CsPbBr3 [Cmcm] (-2% uniaxial strain along [100]) was studied in HSE06 hybrid DFT, where its longest distance from Pb to its first shell of neighbours equals 3.064 Å and its mean transverse strain equals 0.595 %.

monoclinic Pb4Cd2Te5Se [No. 12] (-2% biaxial strain parallel to (001)) was studied in r2SCAN meta-GGA, where its longest distance from Pb to its first shell of neighbours equals 3.316 Å and its strain normal to the (001) plane equals 2.044 %.

Within r2SCAN meta-GGA, orthorhombic PbSi5 [No. 42] (pressure: 0.5 GPa) is found to have a longest distance from Pb to its first shell of neighbours of 2.687 Å and a change in volume of -0.694 %.

Within r2SCAN meta-GGA, Pb6S2SeTe3 [C2/m] (-0.75% biaxial strain in the (001) plane) is found to have a longest distance from Pb to its first shell of neighbours of 3.251 Å and a strain normal to the (001) plane of 0.775 %.

Within HSE06 hybrid DFT, PbTi2SnO6 [Amm2] (-1% uniaxial strain along [100]) is found to have a longest distance from Pb to its first shell of neighbours of 2.701 Å and a mean transverse strain of 0.521 %.

Within r2SCAN meta-GGA, orthorhombic lead dioxide [No. 62] (+1.5% biaxial strain parallel to (010)) is found to have a longest distance from Pb to its first shell of neighbours of 2.340 Å and a strain normal to the (010) plane of -1.095 %.

Within r²SCAN+rVV10, orthorhombic lead sulfide [No. 63] is found to have a longest distance from Pb to its first shell of neighbours of 2.975 Å.

Pb3Be3S2Se4 [Cm] (+1.5% uniaxial strain along [010]) was studied in r2SCAN meta-GGA, where its longest distance from Pb to its first shell of neighbours equals 3.103 Å and its mean transverse strain equals -0.351 %.

Within r2SCAN meta-GGA, PbGe3O8 [C2/m] (+1.6% uniaxial strain along [010]) is found to have a longest distance from Pb to its first shell of neighbours of 2.133 Å and a mean transverse strain of -0.581 %.

orthorhombic Pb4GaTaO8 [No. 65] (pressure: 2 GPa) was studied in r2SCAN meta-GGA, where its longest distance from Pb to its first shell of neighbours equals 2.776 Å and its change in volume equals -1.383 %.

monoclinic PbRuO3 [No. 11] (pressure: 6 GPa) was studied in HSE06+D3, where its longest distance from Pb to its first shell of neighbours equals 2.408 Å and its change in volume equals -5.868 %.

Within HSE06 hybrid DFT, orthorhombic Mg2Pb3Se3S2 [No. 44] ([100] axis strained uniaxially by +0.75%) is found to have a longest distance from Pb to its first shell of neighbours of 3.211 Å and a mean transverse strain of -0.208 %.

Within HSE06 hybrid DFT, monoclinic Pb7SnS6Se2 [No. 10] (-1.5% biaxial strain parallel to (100)) is found to have a longest distance from Pb to its first shell of neighbours of 3.039 Å and a strain normal to the (100) plane of 1.085 %.

Pb3Te2Br2 [C2/m] (+0.75% biaxial strain in the (001) plane) was studied in r2SCAN meta-GGA, where its longest distance from Pb to its first shell of neighbours equals 3.341 Å and its strain normal to the (001) plane equals -0.216 %.

Within r2SCAN meta-GGA, monoclinic Ba4PbSeI2 [No. 10] (-1.5% biaxial strain parallel to (001)) is found to have a longest distance from Pb to its first shell of neighbours of 3.383 Å and a strain normal to the (001) plane of 1.435 %.

Within HSE06 hybrid DFT, orthorhombic Pb3ZnSSe3 [No. 38] (pressure: 1.5 GPa) is found to have a longest distance from Pb to its first shell of neighbours of 3.242 Å and a change in volume of -4.312 %.

Within r2SCAN meta-GGA, monoclinic PbSn4HgSe6 [No. 10] (+1% biaxial strain parallel to (010)) is found to have a longest distance from Pb to its first shell of neighbours of 3.091 Å and a strain normal to the (010) plane of -0.953 %.

monoclinic K2PbCd2Te4 [No. 12] ([100] axis strained uniaxially by +1%) was studied in HSE06 hybrid DFT, where its longest distance from Pb to its first shell of neighbours equals 3.825 Å and its mean transverse strain equals -0.168 %.